r2SCAN predicts that Li on Al's site in PtAl2 (Fm-3m) (rich limits set by the pure elements or spontaneous vacancies, ignoring other compounds) (remark: not checked against measurements) has a solution energy of Li under Pt-rich conditions, relative to bulk Li of -0.56 eV and a solution energy of Li under Al-rich conditions, relative to bulk Li of 0.89 eV.
HSE06 predicts that Co on Mo's site beside O on S's site in free-standing monolayer 2H-MoS2 (remark: such sites, shapes and spins missed their lab check) has a distance from Co to the nearest S atom, charge state q = +1 of 2.18 angstrom, a q_Bader(Co), charge state +1 of 0.59 e, a distance from O to the nearest Mo atom, charge state q = +1 of 1.94 angstrom, a q_Bader(O), charge state +1 of -1.01 e, a N_↑ − N_↓ (q = 0) of 3 μB and a distance from Co to the nearest O atom, charge state q = 0 of 2.14 angstrom.
RPBE//r²SCAN+rVV10 gives the reaction Cu(OH)* + Cl* → Cu vacancy + CuCl(OH)(g) at a top Cu atom (originally bonded to 4 Cl) on (001) surface of CuCl2 (cell area 1.67 nm²) (remark: not checked against measurements; a lower magnetic state may exist; its electronic state is in doubt) an energy required for desorption of the etch product of 1.65 eV.
r²SCAN-D4/SMD//B3LYP-D4 with no outer waters predicts that the aqueous conversion of [LaCl2(OH)(H2O)4] (distorted pentagonal bipyramidal, singlet) to [LaCl2(OH)(H2O)6] (tricapped trigonal prismatic, singlet) (water gained or lost referenced to the liquid) (remark: not checked against measurements) has a ΔG° at 25 °C of 5.1 kJ mol⁻¹.
r²SCAN+rVV10 predicts that GaN(10-10) whose top Ga and N atoms carry one OH and one H respectively, after Cl has displaced 6.1 OH per nm² (cell area 0.99 nm²) (remark: from a provisional projection) has an avg. ICOHP (Ga–N back bonds, intact), before modification, surface Ga binding 1 added Cl of -5.52 eV and a bond-averaged ICOHP for intact back bonds from surface Ga with 1 added Cl to neighboring N, after modification of -5.46 eV.
r²SCAN+rVV10//rev-vdW-DF2 gives the reaction CH3C(CH2)N* → CH2C(CH2)N* + H* on Al-terminated NiAl(100) (remark: not checked against measurements) a reaction energy at infinite separation of the adsorbed species of -1.03 eV.
rev-vdW-DF2 predicts that the SiH3Cl adsorbate on a tetragonal MoSi2(112) slab with Si termination and a pre-existing Cl adlayer of 8.1 atoms nm⁻² (A = 1.24 nm²) (remark: this method missed its lab check on clean surfaces; the surface itself rearranges; the layer has a lower arrangement that the search missed; may include a further rebuilding of the surface) has a binding energy to the surface (negative if bound) of -0.34 eV and a weakening of adsorption relative to the clean surface (positive if weaker) of 0.00 eV.
r2SCAN predicts that an O atom (bonded to 2 Ga and 1 Zn at 1.87 to 2.00 Å) in amorphous In-Ga-Zn oxide (In:Ga:Zn = 2:3:1) (defect-free, quenched sample 8) (remark: such values missed their lab check; a learned potential made the glass) has a ¹⁷O C_Q of 5.96 MHz and an EFG tensor asymmetry of 0.58.
PBEsol predicts that Ta randomly substituted for Ru in Ru (No. 194) (6.2 for every 100 atomic sites of the perfect crystal) has a d_min(Ta–Ta) of 2.81 angstrom, a minimum Ta–Ru nearest-neighbor distance of 2.55 angstrom and a d_min(Ru–Ru) of 2.58 angstrom.
r2SCAN predicts that a Zn atom (neighbours O at 1.93, 1.97 and 2.06 Å; H at 1.70 Å; nearest metal Zn at 2.79 Å; 1.7 Å from the defect) at an O vacancy holding two H (charge +2; as one H on metal and a hydroxyl; the missing O was bonded to 2 In and 2 Zn; nearest metals Zn at 1.9 Å, In at 2.1 Å, Zn at 2.6 Å, In at 3.0 Å and In at 3.6 Å) in In-Zn-O in the amorphous phase (In:Zn at. ratio 1:1) (remark: such values missed their lab check; a learned potential made the glass; the sign means little, as η is near 1) has a C_Q (e²qQ/h) of ⁶⁷Zn of 13.0 MHz and an EFG tensor asymmetry of 0.95.
G0W0@ωB97X-D3(BJ)//ωB97X-D3(BJ) gives gaseous Al(GeH3)Cl2 (name: dichloro(germyl)aluminium) (remark: not checked against measurements) an ionisation energy of occupied level 8, counted from the highest, degenerate levels grouped of 13.6 eV, an ionisation energy of occupied level 9, counted from the highest, degenerate levels grouped of 15.2 eV, an ionisation energy of occupied level 10, counted from the highest, degenerate levels grouped of 18.7 eV and an ionisation energy of occupied level 11, counted from the highest, degenerate levels grouped of 25.1 eV.
DD-RSH-CAM predicts that interstitial gold (Au_{i}) in wurtzite CdS (No. 186) has a shortest Au–S separation, defect charge +1 of 2.29 angstrom.
harmonic transition-state theory on r²SCAN+rVV10//rev-vdW-DF2 predicts that bond scission in SiI3CH2CHCH2* to give CH2CHCH2* and SiI3* on NiSi(010) with a mixed Ni–Si termination (axis convention b < a < c) (remark: the same calculation in rev-vdW-DF2 missed its lab check on barriers; an adsorbate has partly split; only an estimate, as no saddle converged) has a base-10 logarithm of the per-site reverse rate constant in s⁻¹ at 300 °C and unit coverages of -2.0.
r²SCAN-D4/SMD//B3LYP-D4 gives the In(OH)2(H2O)-AsH2 + H2O2 reaction in water (In–As bond oxidation, cluster model of InAs) (cluster-continuum, 1 added explicit waters, etchant at 1 M, stepwise oxidative path) (remark: this method missed its lab check; the change with temperature is unreliable; the metal has fewer neighbors than in many solids, so may react far more easily than its film; the metal may hold too few waters; ωB97M-V's barriers on metals are below measured ones) a log10(k_Eyring/s⁻¹) per bond at 80 °C with 1 mol/L etchant of 2.5.
transition-state theory on HSE06-D3(BJ) on r²SCAN+rVV10 geometries predicts that one Se atom on free-standing graphene with a divacancy whose 4 rim atoms are replaced by O (remark: not checked against measurements; bonds of the sheet break open; the atom probably desorbs more easily than it passes; rough, by a factor of ten or more; no tunnelling) has a log10 of the rate constant in s⁻¹ for crossing the barrier through the sheet from the landing site at 25 °C of -27.5 and a log10 of the rate constant in s⁻¹ for crossing the barrier through the sheet from the landing site at 400 °C of -5.5.
PBEsol ΔSCF on r²SCAN+rVV10 geometries gives a Cl atom (in Cl2HSi; bonded to Si; Cl-Si 2.04 Å) of reacted SiHCl3 (split into Cl2HSi (on O) and Cl (on Zn)) on (0001)-oriented wurtzite-phase ZnO, surface-hydroxylated to 5.6 bridging OH groups/nm² (adsorbate coverage of 0.92 per nm²) (remark: not checked against measurements; the slab has an unscreened polarization field; other products may be lower) a Cl 2p3/2 BE shift (reference: Cl attached to Si in SiHCl3 vapor) of -3.20 eV.
DD-r²SCAN gives a carbon-for-silicon substitution neighboring a silicon vacancy defect (C_{Si}–Vac_{Si}) in low quartz (SiO2) (most stable configuration of each charge state) (remark: depends on the cell's size; not checked against measurements) a relaxation volume of the defect with charge 0 of -32.3 Å^3, a strain derivative of the formation energy in charge state 0 under tensile biaxial strain in the (001) plane of -2 meV/%, a lowest slope of formation energy vs. tensile strain among defect orientations, uniaxial stress along [100], charge 0 of -80 meV/% and a dE_f/dε for uniaxial stress ∥ [100] (ε > 0 in tension, q = 0, max. over orientations) of 133 meV/%.
DD-RSH-CAM predicts that a palladium-for-aluminum substitution (Pd_{Al}) in ordered In0.5Al0.5P (No. 115) has a shortest Pd–P separation, defect charge +1 of 2.32 angstrom, an off-center distance of the Pd dopant, charge state +1 of 0.27 angstrom, a shortest Pd–P separation, defect charge 0 of 2.33 angstrom, an off-center distance of the Pd dopant, charge state 0 of 0.26 angstrom, a shortest Pd–P separation, defect charge -1 of 2.38 angstrom and an off-center distance of the Pd dopant, charge state -1 of 0.01 angstrom.
HSE06 on r²SCAN geometries predicts that an H atom (neighbours In at 1.95 Å (which has 5 O), In at 1.99 Å (5 O); nearest O at 2.78 and 2.80 Å) at an O vacancy holding two H (charge +2; as one H on metal and a hydroxyl; the missing O was bonded to 2 In and 2 Zn; nearest metals In at 2.1 Å, In at 2.2 Å, Zn at 2.6 Å, Zn at 3.1 Å and Zn at 3.2 Å) in amorphous mixed oxide of indium, gallium and zinc in the atomic proportions 2:1:3 (remark: such values missed their lab check, which had only other elements; a learned potential made the glass; the sign means little, as η is near 1) has a quadrupolar coupling C_Q(²H) of -0.029 MHz and an EFG tensor asymmetry of 0.89.
r2SCAN predicts that an O atom (bonded to 2 In and 2 Zn; 3.45 Å from the defect) at an O vacancy holding two H (charge +2; as one H on metal and a hydroxyl; the missing O was bonded to 1 In and 3 Zn; nearest metals Zn at 1.7 Å, In at 1.9 Å, Zn at 2.2 Å, Zn at 2.7 Å and In at 3.3 Å) in In-Zn-O in the amorphous phase (In:Zn at. ratio 1:2) (remark: not checked against measurements; a learned potential made the glass; without the cell's charged background, about 0.2 eV higher per unit of positive charge; with the core hole its sign may differ) has an initial-state chemical shift of the O 1s binding energy from its mean in the defect-free film of 0.44 eV and an O 1s binding energy shift in the initial-state approximation, relative to the same atom without the defect of 0.07 eV.
r²SCAN ΔSCF on HSE06+D3(BJ) geometries gives an O atom (bonded to 3 Si at 1.76 to 1.80 Å; 4.4 Å from the defect's centre; 5.5 Å into the amorphous SiO2 from the interface) at an O vacancy (charge +2; 1.8 Å into the amorphous SiO2 from the interface) in a stack of a-SiO2/ML-MoS2 (remark: atoms' shifts narrowly missed their lab check; one small model of the interface; includes a wider rearrangement of the stack) an O 1s binding energy shift relative to the average inside the defect-free amorphous SiO2 of 3.42 eV.
optB88-vdW//rev-vdW-DF2 predicts that the reaction MoH2Cp2* + H* → MoH2(Cp)* + CpH* on Mo(321) precovered with 10.8 H per nm² (A = 1.67 nm²) (remark: the same calculation in rev-vdW-DF2 missed its lab check on clean surfaces' barriers; a lower path, on which other bonds change too, may exist; only an estimate, as no saddle converged; the clean surface's cell may differ in width; the clean surface's value is doubtful) has a coverage-induced shift of the transition-state energy from its clean-surface value, both relative to the gas phase of 2.22 eV.
r2SCAN predicts that an O atom (bonded to 1 In, 1 Ga and 2 Zn at 1.86 to 2.24 Å) in amorphous mixed oxide of indium, gallium and zinc in the atomic proportions 1:3:2 (pristine, quenched model 6) (remark: such values missed their lab check; a learned potential made the glass) has a ¹⁷O C_Q of 2.29 MHz and an EFG tensor asymmetry of 0.65.
RPBE on r²SCAN geometries gives cadmium diffusing by the vacancy mechanism in Ni3Si (No. 221) (substitutional on the Ni site, paired with V_Ni) (remark: not checked against measurements; an upper bound; activation energies built on it missed their lab check) a migration energy for three-dimensional diffusion of 1.11 eV and a highest saddle-point energy for solute jumps, relative to the most stable solute–vacancy pair of 0.25 eV.